Computed values

gaseous AlH(NHtBu), name: (tert-butylamido)hydridoaluminium by ωB97M-V//ωB97X-D3(BJ) (remark: not checked against measurements) => vertical ionization energy 7.26 eV, adiabatic ionization energy 6.04 eV, vertical electron affinity 0.68 eV, adiabatic electron affinity 1.11 eV, anion vertical detachment energy 1.41 eV
gaseous InH3, name: indium trihydride by ωB97M-V//ωB97X-D3(BJ) (remark: not checked against measurements) => vertical ionization energy 10.68 eV, adiabatic ionization energy (the cation is in loosely held pieces) 9.65 eV, vertical electron affinity 0.26 eV, adiabatic electron affinity 0.51 eV, anion vertical detachment energy 1.10 eV
gaseous EtSH, name: ethanethiol by r2SCAN-D4//ωB97X-D3(BJ) (remark: this method's mean absolute error is over its lab check's limit) => vertical ionization energy 9.09 eV
gaseous AlCl2(NH3), name: amminedichloroaluminium by B2GP-PLYP-D3(BJ)//ωB97X-D3(BJ) (remark: not checked against measurements) => vertical ionization energy 7.34 eV, adiabatic ionization energy 6.08 eV, vertical electron affinity 0.76 eV, adiabatic electron affinity (the anion is in loosely held pieces) 1.33 eV, anion vertical detachment energy (the anion is in loosely held pieces) 3.02 eV
gaseous BCl3(NH3), name: amminetrichloroboron by B2GP-PLYP-D3(BJ)//ωB97X-D3(BJ) (remark: not checked against measurements) => vertical ionization energy 10.41 eV, adiabatic ionization energy 10.00 eV
gaseous Ir(iPr-amd)(CO), name: carbonyl(N,N'-diisopropylacetamidinato)iridium by PBE0-D3(BJ)//ωB97X-D3(BJ) (remark: not checked against measurements) => vertical ionization energy 6.75 eV, adiabatic ionization energy 6.52 eV, vertical electron affinity 0.78 eV, adiabatic electron affinity 1.20 eV, anion vertical detachment energy 1.68 eV
gaseous MoCp(CO)2(NO), name: dicarbonyl(cyclopentadienyl)(nitrosyl)molybdenum by r2SCAN-D4//ωB97X-D3(BJ) (remark: not checked against measurements; the double hybrid and the other functionals disagree) => vertical ionization energy 7.85 eV, adiabatic ionization energy 7.68 eV
gaseous InF(NH2), name: amidofluoroindium by r2SCAN-D4//ωB97X-D3(BJ) (remark: not checked against measurements) => vertical ionization energy 8.83 eV, adiabatic ionization energy 7.85 eV, vertical electron affinity 1.86 eV, adiabatic electron affinity 2.26 eV, anion vertical detachment energy 2.51 eV
gaseous ReO2, name: rhenium dioxide by r2SCAN-D4//ωB97X-D3(BJ) => vertical ionization energy 9.80 eV
gaseous TiCp(NH2), name: amido(cyclopentadienyl)titanium by r2SCAN-D4//ωB97X-D3(BJ) (remark: not checked against measurements) => vertical ionization energy 6.09 eV, adiabatic ionization energy 6.00 eV
gaseous furan by r2SCAN-D4//ωB97X-D3(BJ) (remark: this method's mean absolute error is over its lab check's limit) => vertical ionization energy 8.82 eV
gaseous GeCpMe3, name: (cyclopentadienyl)trimethylgermane by r2SCAN-D4//ωB97X-D3(BJ) (remark: not checked against measurements) => vertical ionization energy 7.86 eV, adiabatic ionization energy 7.43 eV
gaseous SeI3, name: selenium triiodide by ωB97M-V//ωB97X-D3(BJ) (remark: not checked against measurements) => vertical ionization energy 8.17 eV, adiabatic ionization energy 7.52 eV, adiabatic electron affinity 3.82 eV
gaseous AlMe3, name: trimethylaluminium (TMA) by B2GP-PLYP-D3(BJ)//ωB97X-D3(BJ) => vertical ionization energy 9.75 eV, adiabatic ionization energy 8.84 eV
gaseous ScCl3(OMe2), name: trichloro(dimethyl ether)scandium by B2GP-PLYP-D3(BJ)//ωB97X-D3(BJ) (remark: not checked against measurements) => vertical ionization energy 10.91 eV, adiabatic ionization energy 9.94 eV, adiabatic electron affinity 0.43 eV, anion vertical detachment energy 1.21 eV
gaseous Rh(NH2)(OAc)2, name: bis(acetato)(amido)rhodium by B2GP-PLYP-D3(BJ)//ωB97X-D3(BJ) (remark: not checked against measurements) => vertical ionization energy 8.19 eV, adiabatic ionization energy 8.09 eV, vertical electron affinity 0.90 eV, adiabatic electron affinity (the anion is rearranged) 2.08 eV, anion vertical detachment energy (the anion is rearranged) 3.41 eV
gaseous SnCl3(acac), name: (acetylacetonato)trichlorotin by PBE0-D3(BJ)//ωB97X-D3(BJ) (remark: not checked against measurements) => vertical ionization energy 9.51 eV, adiabatic ionization energy 8.90 eV, vertical electron affinity 0.98 eV, adiabatic electron affinity 2.02 eV, anion vertical detachment energy 3.26 eV
gaseous InClI, name: chloroiodoindium by PBE0-D3(BJ)//ωB97X-D3(BJ) (remark: not checked against measurements) => vertical ionization energy 8.54 eV, adiabatic ionization energy 7.74 eV, adiabatic electron affinity 3.20 eV
gaseous MoO2(OMe), name: methoxodioxomolybdenum by ωB97M-V//ωB97X-D3(BJ) (remark: not checked against measurements) => vertical ionization energy 9.01 eV, adiabatic ionization energy 8.70 eV, vertical electron affinity 1.67 eV, adiabatic electron affinity 1.91 eV, anion vertical detachment energy 2.03 eV
gaseous ZrCp(NH2)3, name: triamido(cyclopentadienyl)zirconium by ωB97M-V//ωB97X-D3(BJ) (remark: not checked against measurements) => vertical ionization energy 8.58 eV, adiabatic ionization energy 7.82 eV
gaseous Mo(iPr)Cl5, name: pentachloro(isopropyl)molybdenum by B2GP-PLYP-D3(BJ)//ωB97X-D3(BJ) (remark: not checked against measurements) => vertical ionization energy 9.52 eV, adiabatic ionization energy (the cation is rearranged) 6.79 eV, adiabatic electron affinity 3.71 eV, anion vertical detachment energy 3.90 eV
gaseous Mo(NH2)3, name: triamidomolybdenum by PBE0-D3(BJ)//ωB97X-D3(BJ) (remark: not checked against measurements) => vertical ionization energy 8.07 eV, adiabatic ionization energy 6.67 eV, vertical electron affinity 0.14 eV, adiabatic electron affinity 0.19 eV, anion vertical detachment energy 0.16 eV
gaseous InCl2(Me-amd), name: dichloro(N,N'-dimethylacetamidinato)indium by B2GP-PLYP-D3(BJ)//ωB97X-D3(BJ) (remark: not checked against measurements) => vertical ionization energy 8.57 eV, adiabatic ionization energy 8.19 eV, adiabatic electron affinity 1.05 eV, anion vertical detachment energy 2.49 eV
gaseous GeH3Et, name: ethylgermane by PBE0-D3(BJ)//ωB97X-D3(BJ) (remark: not checked against measurements) => vertical ionization energy 10.36 eV, adiabatic ionization energy 9.28 eV